Calculated properties

Q: What does PBEsol give for the band of the torsion of OH bonded to Si (one mode per cell) at the reacting site before the step O-Hf(C5H5)2Cl* + H2O → O-Hf(C5H5)2(OH)* + HCl (earlier: HfCp2Cl2 binds at O-H and loses Cl as HCl) on alpha-cristobalite SiO2 (101) surface carrying 4.9 × 10¹⁴ single silanols/cm² (1.6 nm² cell) (remark: not checked against measurements; less sure, as it couples to atoms that were held; rough, from few k-points)?
A: The IIR per cell (in-plane, x + y) is 91 km/mol.

Q: What does transition-state theory on rev-vdW-DF2//r2SCAN+rVV10 give for the reaction PH2* + H* → PH* + H2(g) (elimination from an adsorbed fragment; the group's H leaves with the other site's H) at the two atoms of one dimer (Ge-PH2 and Ge-H) on otherwise H-covered Ge(001) with a (2×1) reconstruction (2.56 nm² cell) (remark: not checked against measurements; its electronic state is in doubt)?
A: The log10(k/s⁻¹) at 300 °C is -1.1, the log10(k/s⁻¹) at 400 °C is 1.2 and the log10(k/s⁻¹) at 500 °C is 2.9.

Task: estimate the r2SCAN+rVV10 result for the etch step (*Si)3SiH + Br(g) → (*Si)3Si• + HBr(g) (Br• taking H) on H-terminated Si(111) (one H per surface Si atom) (1.15 nm² cell) (remark: this method missed its lab check on barriers; a barrierless path may exist; semilocal DFT tends to lower or remove radicals' barriers; the product is barely a minimum; the saddle may be that of another motion).
Answer: ΔE‡_rev (adsorbed products → TS) 0.00 eV and ΔE_overall (maximum of later-state minus earlier-state energy, incl. desorption) 0.30 eV

Task: estimate the r2SCAN result for vanadium (V, which isn't a vacancy) on Al's site in rhombohedral LaAlO3 (R-3c) (net spin 0 μB at charge +2 and 1 μB at charge +1) (remark: such values missed their lab check).
Answer: energy released on relaxing charge state +2 from the equilibrium geometry of charge state +1 to its own 0.82 eV, HR factor, q = +2, starting at the q = +1 geometry 17, effective phonon energy ħΩ in charge state +2, along the +2/+1 configuration coordinate 39 meV, energy released on relaxing charge state +1 from the equilibrium geometry of charge state +2 to its own 0.83 eV, HR factor, q = +1, starting at the q = +2 geometry 17 and effective phonon energy ħΩ in charge state +1, along the +2/+1 configuration coordinate 40 meV